At the r2SCAN level, polar orthorhombic (Pca21) HfO2 with La on 6.25% of the cation sites and V on 6.25% of the cation sites (stress-free, one quasi-random Hf28La2V2O64 cell, single domain, axis 1 the long one and 3 along the polarization as counted from fluorite) (remark: not checked against measurements; uncertain, as one strain is very soft) shows a piezoelectric coefficient d31 of -7.7 pm/V, a piezoelectric coefficient d32 of -1.1 pm/V, a piezoelectric coefficient d15 of 21.3 pm/V and a piezoelectric coefficient d24 of 12.0 pm/V.

According to r2SCAN, Pca2_1 ZrO₂:Mg with 3.12% Mg on the cation sublattice and 1.56% compensating plus 3.12% uncompensated V_O on the O sublattice (stress-free, one quasi-random Zr31MgO61 cell, single domain, axis 1 the long one and 3 along the polarization as counted from fluorite) (remark: not checked against measurements) has a piezoelectric coefficient d31 of -1.0 pm/V, a piezoelectric coefficient d32 of -2.4 pm/V, a piezoelectric coefficient d15 of 0.1 pm/V and a piezoelectric coefficient d24 of 14.6 pm/V.

According to HSE06, Eu-doped polar orthorhombic HfO₂ (Pca2₁) with Eu on 18.8% of cation sites and charge-compensating vacancies on 4.69% of O sites (stress-free, one quasi-random Hf26Eu6O61 cell, single domain, axis 1 the long one and 3 along the polarization as counted from fluorite) (remark: not checked against measurements; the polar phase is strongly distorted; a more distorted form of the stress-free polar phase is lower) has a piezoelectric coefficient d31 of 4.5 pm/V, a piezoelectric coefficient d32 of -1.2 pm/V, a piezoelectric coefficient d15 of 8.1 pm/V and a piezoelectric coefficient d24 of 10.5 pm/V.